Simulation summary

[r²SCAN shifted to the HSE06 gap+SOC] CsTl2SbBr6 (No. 146): real part of the refractive index at 589 nm with the electric field perpendicular to c = 2.21, n (E ∥ c, λ = 589 nm) = 2.19
[r²SCAN+U] K2CuP2O7 (No. 113): electron occupation of the 2p subshell per oxygen atom = 5.1, occupied O 2p band center relative to the valence band maximum = -2.73 eV